DFT results

crystal, space group, case, theory, remark, net spin magnetic moment per cell [μ_B], maximum atom-resolved spin moment [μ_B]
CsKPdH4, I-4m2, "Ba substituting for Cs, 1 in 4", MS1, doubtful, 0.108, 0.003